{"compound": "gas-phase dissociative ionization e⁻ + IrCp(C2H4)2 → Ir(C2H4)2⁺ + Cp + 2 e⁻", "method": "PBE0-D3(BJ)//ωB97X-D3(BJ)", "remark": "not checked against measurements; a ground state's spin is unsure", "thermochemical threshold energy at 0 K [eV]": 11.18}
{"compound": "unsupported (101̄0) nanosheet of 5 cation layers taken from the wurtzite polymorph of GaN (P6_3mc)", "system": "bare", "method": "one-shot HSE06 on r2SCAN+rVV10 orbitals and geometries", "remark": "this method missed its lab check; the k-mesh can miss a band edge", "ionisation energy (from the bulk band edge, mean of both faces) [eV]": 6.61}
{"compound": "amorphous Ga-Zn oxide (Ga:Zn = 1:2)", "system": "O atom (bonded to 1 Ga and 3 Zn; 2.99 Å from the defect) at interstitial H (charge -1; as H on metal; nearest metals Ga at 1.6 Å, Zn at 1.8 Å, Zn at 2.8 Å, Ga at 2.9 Å and Ga at 2.9 Å)", "method": "HSE06 on r2SCAN geometries", "remark": "such values missed their lab check; a learned potential made the glass; usually not the lowest form at this charge", "quadrupole coupling C_Q of ¹⁷O [MHz]": -2.57}
{"compound": "alpha-quartz silica", "space_group": "P3₂21", "system": "Ga_Si-N_O complex, charge -1, spin 1/2, about C1 symmetry, nucleus: O with 2 Si at 1.61 to 1.63 Å, 2.68 Å from the atom with the most spin", "method": "DD-PBE0 on HSE06 geometries", "isotropic ¹⁷O hyperfine coupling a [MHz]": -6.23, "axial ¹⁷O hyperfine coupling b (A∥ = a + 2b) [MHz]": -5.57, "quadrupole coupling eQVzz/h of ¹⁷O [MHz]": -5.29, "net spin on the atom (in its Voronoi cell) [electrons]": 0.029}
{"compound": "the reaction Ta(HBr)NBr4* → TaNBr4* + HBr* on N-terminated ε-TaN(10-11)", "method": "RPBE//rev-vdW-DF2", "remark": "the barrier may be too low, as DFT didn't follow the whole path; the top lies below the separated reactants or products", "activation barrier from the adsorbed reactant [eV]": -0.11}
{"compound": "hydroxylated m-ZrO₂(1̄11) with 4.5 bridging OH/nm²", "system": "reaction Ru(tmm)(CO)3 → Ru(tmm)(CO)2* + CO (Ru(tmm)(CO)3 = tricarbonyl(trimethylenemethane)ruthenium) at a full inhibitor layer of bis(dimethylamino)dimethylsilane (bound by SiMe2(NMe2)2 + H* → SiC4H12N* + C2H7N; 2.3 per nm²), less one molecule per cell,, 1.33 nm² cell", "method": "r2SCAN+rVV10", "remark": "not checked against measurements; an unconfirmed saddle", "transition-state energy (relative to the separated reactants) [eV]": 0.58, "activation barrier (from the adsorbed state) [eV]": 1.59, "shift of the transition-state energy by the inhibitor (inhibited less uninhibited surface, each at its best site) [eV]": -0.12}
{"compound": "gaseous SeHBr", "system": "name: bromohydridoselenium", "method": "ωB97M-V//ωB97X-D3(BJ)", "Se 4p share of the orbital emptied by vertical ionization [%]": 74, "Br 4p share of the orbital emptied by vertical ionization [%]": 26, "root-mean-square radius of the orbital emptied by vertical ionization [Å]": 1.7}
{"compound": "one Ga atom on free-standing monolayer 1H-MoSe2 with one Se vacancy in the upper face", "method": "rev-vdW-DF2 on r2SCAN+rVV10 geometries", "remark": "not checked against measurements; assumes that the spin changes freely", "barrier to pass through the sheet from where it lands (from above) [eV]": 3.64, "barrier to pass through the sheet from where it lands (from below) [eV]": 3.15}
{"compound": "wurtzite aluminum nitride", "space_group": "P6₃mc", "system": "migration of the Si_Al–V_Al pair, path: the lowest for long-range travel within one plane, charge -2", "method": "PBEsol", "remark": "a rival form or path lies close; not checked against measurements", "lowest principal value of the saddle's elastic dipole less the ground state's orientation average (positive if it expands the crystal) [eV]": -13.6, "middle principal value of the saddle's elastic dipole less the ground state's orientation average (positive if it expands the crystal) [eV]": -6.8, "highest principal value of the saddle's elastic dipole less the ground state's orientation average (positive if it expands the crystal) [eV]": 3.3}
{"compound": "bare amorphous Al2O3", "system": "reaction AlCl3(PMe3)* + 3 H* (on O) → Al vacancy holding 3 H + AlCl3(PMe3)(g) at a top Al atom (originally bonded to 3 O), 1.11 nm² cell", "method": "r2SCAN+rVV10", "remark": "not checked against measurements; a state may be metastable; one patch of a glass that a learned potential made", "desorption energy of the etch product [eV]": 2.27}
{"compound": "rutile MgF2", "space_group": "P42/mnm", "system": "Si on Mg's site", "method": "DD-RSH-CAM", "distance from the Si atom to its nearest neighbour, F (charge +2) [Å]": 1.68, "displacement of the Si atom from the lattice site (charge +2) [Å]": 0.00, "distance from the Si atom to its nearest neighbour, F (charge 0) [Å]": 2.08, "displacement of the Si atom from the lattice site (charge 0) [Å]": 0.02}
{"compound": "amorphous In-Ga-Zn-O (In:Ga:Zn = 1:2:1)", "system": "O atom (bonded to 3 Ga at 1.82 to 2.06 Å), defect-free, quenched sample 3", "method": "r2SCAN with semicore states", "remark": "such values missed their lab check; a learned potential made the glass", "quadrupole coupling C_Q of ¹⁷O [MHz]": 5.37}
{"compound": "gas-phase dissociative ionization e⁻ + AlMe(OSiH3) → Al(OSiH3) + CH3⁺ + 2 e⁻", "method": "CCSD(T)//ωB97X-D3(BJ)", "remark": "not checked against measurements", "thermochemical threshold energy at 0 K [eV]": 11.14}
{"compound": "reaction BN(C(CH3)(NCH(CH3)2))(CH(CH3)2)* → iPr-amd* + B* on Co(0001)", "system": "iPr-amd: N,N'-diisopropylacetamidinate", "method": "RPBE//rev-vdW-DF2", "activation barrier from the adsorbed reactant [eV]": 2.26}
{"compound": "NH₂NH adsorbed on NH-precovered Rh(111) with 7.9 NH per nm²", "system": "1.01 nm² cell", "method": "rev-vdW-DF2", "net Bader charge on the adsorbate [e]": -0.21, "work function change on adsorption [eV]": -0.14, "highest harmonic wavenumber of the adsorbate [cm-1]": 3388}
{"compound": "non-crystalline InGaZnO₄", "system": "Ga atom (bonded to 4 O at 1.84 to 1.90 Å) (the higher in coupling of 2 such), defect-free, quenched sample 3", "method": "r2SCAN", "remark": "such values missed their lab check; a learned potential made the glass", "quadrupole coupling C_Q of ⁷¹Ga [MHz]": 14.7, "field-gradient asymmetry η": 0.18}
{"compound": "gas-phase dissociative ionization e⁻ + TeMe(NHMe) → Te(NHMe) + CH3⁺ + 2 e⁻", "method": "ωB97M-V//ωB97X-D3(BJ)", "remark": "not checked against measurements", "thermochemical threshold energy at 0 K [eV]": 11.86}
{"compound": "3C-SiC", "space_group": "F-43m", "system": "Fe on Si's site, in the growth that favours it most, with chemical potentials relative to the elements of -0.1 eV for Fe and -0.59 eV for Si", "method": "r2SCAN with HSE06 band edges", "remark": "not checked against measurements", "formation energy with Fermi level at valence band top (charge +2) [eV]": 1.83, "formation energy with Fermi level at valence band top (charge +1) [eV]": 2.25, "formation energy with Fermi level at valence band top (charge 0) [eV]": 3.26, "formation energy with Fermi level at valence band top (charge -1) [eV]": 4.80, "formation energy with Fermi level at valence band top (charge -2) [eV]": 7.98, "formation energy with Fermi level in mid gap [eV]": 3.26}
{"compound": "reaction RuO(tmm)* → RuO* + tmm* on Ru(10-15)", "system": "tmm: trimethylenemethane", "method": "optB88-vdW//rev-vdW-DF2", "remark": "this method puts whole depositions too far uphill", "reaction energy (each species adsorbed separately) [eV]": -0.11}
{"compound": "free-standing (01-11) film of 6 cation layers cut from hexagonal (P-3m1) La2O3", "system": "indexed on a 3.9 × 3.9 × 6.1 Å cell, 2×1 cell, with 3 × (O replaced by NH) on each face per 55 Å² cell", "method": "r2SCAN+rVV10", "remark": "not checked against measurements; sensitive to the arrangement of H; the k-mesh can miss a band edge", "ionisation energy (mean of both faces) [eV]": 4.01, "electron affinity (mean of both faces) [eV]": 1.26, "theoretical band gap (counting any surface states) [eV]": 2.75}
{"compound": "elementary step CHNH* → CNH* + H* at the Al/Ir-terminated (110) surface of IrAl", "method": "r2SCAN+rVV10//rev-vdW-DF2", "remark": "not checked against measurements", "reaction energy (each species adsorbed separately) [eV]": -0.20}
{"compound": "CaCu5-type SrCu5", "space_group": "P6/mmm", "method": "LAK", "remark": "not checked against measurements", "product ρλ of resistivity and mean free path (constant mean free path, along a) [×10⁻¹⁶ Ω m²]": 13.7, "product ρλ of resistivity and mean free path (constant mean free path, along c) [×10⁻¹⁶ Ω m²]": 7.24, "product ρλ of resistivity and mean free path (constant mean free path, averaged over directions) [×10⁻¹⁶ Ω m²]": 10.6}
{"compound": "the reaction Al(MeCp)(CH3)2* → Al(MeCp)(CH3)* + CH3* on Al/Sc-terminated Al3Sc(111)", "method": "harmonic transition-state theory on rev-vdW-DF2", "remark": "this method missed its lab check on barriers", "log10 of the forward rate constant in s⁻¹ (200 °C)": 7.3, "log10 of the forward rate constant in s⁻¹ (300 °C)": 8.2, "log10 of the forward rate constant in s⁻¹ (400 °C)": 8.8, "log10 of the backward rate constant in s⁻¹ (300 °C, per site at unit coverages)": 8.3, "log10 of the reaction probability per collision from the gas (300 °C)": 0.0}
{"compound": "hydrogenated amorphous silicon carbide (SiC:H) with 42% H (modelled as Si40C44H60)", "system": "reaction Si-CH3 + HCl → Si-Cl + CH4 of one molecule with one Si-CH3 bond, at one 1.89 Å bond picked as typical, with the attacked Si bonded to 4 C, and the leaving C to 3 H and 1 Si at angles of 111°, 111° and 112° to the bond", "method": "r2SCAN on r2SCAN+rVV10 geometries", "remark": "the same calculation in r2SCAN+rVV10 missed its lab check on reaction energies; the glass is a bond-switching model", "reaction energy (from the free gas and the empty glass, with the by-product removed to the gas, negative if favourable) [eV]": -1.29}